With r2SCAN+rVV10, we obtain for Fd-3m LaRh2(110) on F-43m CdTe(110) a shortest distance across of 2.62 Å and an interface dipole of -0.442 eV.
Calculations on a Ba2ZrO4(001) (I4/mmm)/ZnSnAs2(100) (I-42d) stack with r2SCAN+rVV10 with HSE06 band edges yield a valence offset (film less substrate) of -2.59 eV and a conduction offset (film less substrate) of 1.38 eV.
Experiment gives SrZrO3 (Pnma) a Young's modulus of 170 GPa (perovskite). With DFT-r2SCAN, we obtain for SrZrO3 [Pnma, orthorhombic] a shear modulus of 90 GPa and a Young's modulus of 227 GPa.
With r2SCAN+rVV10, we obtain for the Li(110) (Im-3m)/LaPt2(111) (Fd-3m) interface, coincidence cell 4 a shortest distance across of 2.53 Å and a contact potential of -0.515 eV.
With r2SCAN+rVV10 with HSE06 band edges, we obtain for Pm-3m RbGeI3(110) on Pm-3m BaSnO3(110) a valence offset (film less substrate) of 2.45 eV and a conduction offset (film less substrate) of 0.228 eV.
Calculations on Au(111) on an AlF3(11−20) substrate with r2SCAN+rVV10 with HSE06 band edges yield an electron barrier of 2.16 eV.
With r2SCAN+rVV10, we obtain for Ccce AuSn4(010) on I4/mmm Ba2ZrO4(001) a shortest distance across of 2.14 Å and an interface dipole of 2.51 eV.
Calculations on 1L-LaOCl/1L-MgPSe3 with r2SCAN+rVV10 yield a binding energy of 10.6 meV/Å², a spacing of 3.55 Å and an interface dipole of -0.0250 eV.
Calculations on an InxGa1−xN (x = 0.1875)/GaN heterostructure, strained to In0.1875Ga0.8125N (10−10) with HSE06 with spin–orbit coupling (remark: this method failed a lab check: barrier for holes) yield a hole barrier from the first layer into the second of 0.0719 eV.
Calculations on HfS2 on PtSe2 with HSE06 with r2SCAN's spin-orbit shift yield a theoretical lower sheet's gap of 1.74 eV and a theoretical upper sheet's gap of 2.01 eV.
With HSE06 with spin–orbit coupling, we obtain for an InAs/In0.8125Al0.1875As0.125P0.875 heterostructure, strained to In0.75Al0.25As (001) an electron barrier from the first layer into the second of 0.651 eV, a hole barrier from the first layer into the second of 0.412 eV, a theoretical first layer's gap of 0.316 eV and a theoretical second layer's gap of 1.38 eV.
With r2SCAN+rVV10 with HSE06 band edges, we obtain for a PbS(100) (Fm-3m)/CsPbF3(100) (Pm-3m) stack a valence offset (film less substrate) of 0.914 eV and a conduction offset (film less substrate) of -1.40 eV.
With r2SCAN+rVV10 with HSE06 band edges, we obtain for R-3c RhF3(01-12) on I-42d CuBS2(101) a valence offset (film less substrate) of -1.16 eV and a conduction offset (film less substrate) of -0.698 eV.
Calculations on the Mo2N(001) (I41/amd)/CdSe(100) (F-43m) interface with r2SCAN+rVV10 (remark: this method failed a lab check: work of separation) yield a work of separation of 1.93 J/m².
Calculations on CuAu-ordered GaAlAs2 [P-4m2] with an estimate of the branch point (r2SCAN) yield a height of the branch point above the valence-band top of 0.55 eV.
With HSE06 with spin–orbit coupling, we obtain for an InxGa1−xAs (x = 0.25)/Ge1−xSnx (x = 0.09375) heterostructure, strained to Ge (110) a hole barrier from the first layer into the second of -0.638 eV, a theoretical first layer's gap of 0.977 eV and a theoretical second layer's gap of 0.364 eV.